Q: What does r2SCAN give for the dysprosium nickel phosphide DyNi4P2 [P4_2/mnm]?
A: The average Bader charge of Dy is 1.63 e, the average Bader charge of Ni is 0.00 e and the average Bader charge of P is -0.81 e.

Q: What does r2SCAN give for the calcium iridium silicide CaIr2Si [I4_1/amd]?
A: The Ir 5d orbital occupancy per atom is 8.2, the occupied Ir 5d band center relative to the Fermi level is -3.14 eV, the Si 3p orbital occupancy per atom is 2.9 and the occupied Si 3p band center relative to the Fermi level is -4.28 eV.

Task: estimate the r2SCAN result for intermetallic Ba2Ga2Sn3 [C2/m].
Answer: mean Bader atomic volume of barium 29.4 Å³, mean Bader atomic volume of gallium 24.7 Å³ and mean Bader atomic volume of tin 36.6 Å³

Task: estimate the r2SCAN result for intermetallic Sc3Mg3In2 [Amm2].
Answer: average Bader charge of Sc 0.92 e, average Bader charge of Mg 0.99 e and average Bader charge of In -2.85 e